[r²SCAN+rVV10] PdAsS [#198]: net spin moment = 0.00 Bohr magnetons per atom
[r²SCAN+rVV10] Na3VTe4 [#217]: net spin moment = 0.00 Bohr magnetons per atom
[r²SCAN+rVV10] Ca7F12 [#2]: net spin moment = 0.00 Bohr magnetons per atom
[DFT-r2SCAN] Zn2W3O8 [P63mc]: net spin moment = 0.00 Bohr magnetons per atom
[r²SCAN+rVV10] TlAlMo2O8 [P-3m1]: net spin moment = 0.00 Bohr magnetons per atom
[DFT-r2SCAN] CaAg2 [#194]: net spin moment = 0.00 Bohr magnetons per atom
[DFT-HSE06] YCuW2O8 [P2/c]: net spin moment = 0.00 Bohr magnetons per atom
[DFT-PBEsol] RaSr2Ca [#166]: net spin moment = 0.00 Bohr magnetons per atom
[DFT-r2SCAN] CaCuGe [P63/mmc]: net spin moment = 0.11 Bohr magnetons per atom
[r²SCAN+rVV10] BaSrO2 [R-3m]: net spin moment = 0.00 Bohr magnetons per atom
[DFT-r2SCAN] RhCuBe2 [#123]: net spin moment = 0.00 Bohr magnetons per atom
[DFT (LDA)] CaMg [#221]: net spin moment = 0.00 Bohr magnetons per atom
[HSE06+D3] ammonia gallane (Ga(NH3)H3) [#11]: net spin moment = 0.00 Bohr magnetons per atom
[r²SCAN+rVV10] Cs2Sr(TeO3)2 [#166]: net spin moment = 0.00 Bohr magnetons per atom
[HSE06+D3] Rb6OSe2 [#225]: net spin moment = 0.00 Bohr magnetons per atom
[DFT-r2SCAN] AISe (AgInSe2) [#166]: net spin moment = 0.00 Bohr magnetons per atom
[DFT-r2SCAN] CdHTeF [#184]: net spin moment = 0.00 Bohr magnetons per atom
[DFT-r2SCAN] lithium bisulfide (LiHS) [#129]: net spin moment = 0.00 Bohr magnetons per atom
[DFT-r2SCAN] SrPdN [#123]: net spin moment = 0.00 Bohr magnetons per atom
[r²SCAN+rVV10] β-anhydrous magnesium chloride [#164]: net spin moment = 0.00 Bohr magnetons per atom
[DFT-r2SCAN] LiRu2Si [#225]: net spin moment = 0.00 Bohr magnetons per atom
[r²SCAN+D4] TeCl2F2 [P-3]: net spin moment = 0.00 Bohr magnetons per atom
[r²SCAN+rVV10] KNa3Be2I8 [Pmc21]: net spin moment = 0.00 Bohr magnetons per atom
[DFT-PBEsol] SrHg2Sn2 [I4/mmm]: net spin moment = 0.00 Bohr magnetons per atom